{"compound": "CrPt₄", "space_group": "I4/m", "method": "HSEsol", "remark": "not the ground state", "net moment [μB/atom]": 0.57}
{"compound": "Co4Ga3Ge", "space_group": "P4/mmm", "method": "PET-OMat-S (machine-learned potential)", "volume [Å³/atom]": 12.1}
{"compound": "WPtNi₂", "space_group": "I4̄m2", "method": "MACE-MPA-0 (machine-learned potential)", "energy of formation [eV/atom]": -0.20}
{"compound": "KSnS₃", "space_group": "P1̄", "system": "biaxial ε_∥ = -3%, (001) plane", "method": "DFT (r2SCAN)", "energy relative to the unstrained cell [meV/atom]": 4.906, "mean in-plane stress, positive in tension [GPa]": -0.939}
{"compound": "Hf₂GaBi₃", "space_group": "P4̄m2", "system": "biaxial ε_∥ = -3%, (001) plane", "method": "DFT (r2SCAN)", "volume [Å³/atom]": 23.1}
{"compound": "3R-TaS₂", "space_group": "R3m", "system": "-3% axial strain along [0001] at fixed cross-section", "method": "rVV10", "density of states within about 0.2 eV of the Fermi level [states/eV per atom]": 0.825, "mean Fermi velocity [10⁵ m/s]": 2.507, "energy relative to the unstrained cell [meV/atom]": 3.618, "uniaxial stress, positive in tension [GPa]": -2.092}
{"compound": "ScPdAg", "space_group": "I4mm", "method": "DFT (PBEsol)", "volume [Å³/atom]": 17.2}
{"compound": "Sc₅Nb₂O₁₂", "space_group": "C2/m", "method": "DFT (r2SCAN)", "shortest distance from Sc to its first shell of neighbours [Å]": 2.073, "longest distance from Sc to its first shell of neighbours [Å]": 2.378}
{"compound": "Cu2ZnI4", "space_group": "I-42m", "system": "+2% uniaxial strain along [100]", "method": "G0W0+BSE", "refractive index at 589 nm with excitons": 2.506}
{"compound": "K₂NaBi", "space_group": "P6₃/mmc", "system": "-3% biaxial strain parallel to (0001), zero out-of-plane strain", "method": "hybrid DFT (HSE06)", "computed smallest direct gap [eV]": 0.446, "energy relative to the unstrained cell [meV/atom]": 9.230, "mean in-plane stress, positive in tension [GPa]": -1.331}
{"compound": "LiRuF₆", "space_group": "P312", "method": "DFT (PBEsol)", "remark": "without LO-TO splitting", "top optical phonon [cm-1]": 641}
{"compound": "RbLiTeI₆", "space_group": "P312", "method": "PBEsol+D3", "remark": "doubtful: it relaxed to a cell whose proportions differ from the given one's by over 8%", "energy of formation [eV/atom]": -1.09}
{"compound": "Ta₃NbAs₄Se₄", "space_group": "Pm", "method": "MACE-MPA-0 (machine-learned potential)", "remark": "doubtful: it relaxed to a cell whose proportions differ from the given one's by over 8%", "shear modulus (Hill average) [GPa]": 37.41, "Young's modulus (Hill average) [GPa]": 101.0, "Poisson's ratio (Hill average)": 0.350, "longitudinal speed of sound in a polycrystal [km/s]": 4.246, "transverse speed of sound in a polycrystal [km/s]": 2.038, "elastic Debye temperature [K]": 254.7}
{"compound": "Ba4SiGeS4Se4", "space_group": "Pm", "system": "+0.75% uniaxial strain along [010]", "method": "MACE-MPA-0 (machine-learned potential)", "volume [Å³/atom]": 30.6}
{"compound": "SrMg₂Bi₂", "space_group": "P3̄m1", "method": "DFT (r2SCAN)", "density [g/cm³]": 5.734, "mean distance to the nearest neighbour [Å]": 3.042, "lattice constant a [Å]": 4.814, "lattice constant c [Å]": 7.995, "mean distance from the Mg site to its 4 nearest neighbours [Å]": 2.947}
{"compound": "TiMo2Se6", "space_group": "P3m1", "system": "-1% biaxial strain in the (0001) plane", "method": "r²SCAN+D3(BJ)", "lowest optical phonon at the zone centre (negative if imaginary) [cm⁻¹]": 21.04}
{"compound": "La₄Ti₃O₁₂", "space_group": "R3̄", "method": "DFT (r2SCAN)", "static permittivity": 58.5}
{"compound": "φ-AgIn₂", "space_group": "I4/mcm", "method": "HISS+SOC", "density of states within about 0.2 eV of the Fermi level [states/eV per atom]": 0.308}
{"compound": "Zr₂S₂SeTe", "space_group": "P3m1", "method": "rev-vdW-DF2", "lowest optical phonon at the zone centre (negative if imaginary) [cm⁻¹]": 26.04}
{"compound": "WSSe", "space_group": "Cm", "method": "GFN1-xTB (tight binding)", "remark": "doubtful: it relaxed to a cell whose proportions differ from the given one's by over 8%", "volume [Å³/atom]": 17.7}
{"compound": "BaPtAl₂", "space_group": "R3̄m", "method": "MS2", "density of states within about 0.2 eV of the Fermi level [states/eV per atom]": 0.739, "mean Fermi velocity [10⁵ m/s]": 4.417}
{"compound": "LiSmS₂", "space_group": "R3̄m", "method": "HISS", "net moment [μB/atom]": 1.25}
{"compound": "KAlSi", "space_group": "P6₃/mmc", "method": "revPBE0", "volume [Å³/atom]": 29.0}
{"compound": "CdSiN₂", "space_group": "I4̄2d", "system": "2 GPa", "method": "r²SCAN+D4", "volume [Å³/atom]": 11.6}